{"compound": "B3PAsSb", "space_group": "Cm", "method": "r2SCAN+D3(BJ)", "remark": "doubtful: it includes the strain energy of another functional's geometry", "formation enthalpy [eV per atom]": -0.05}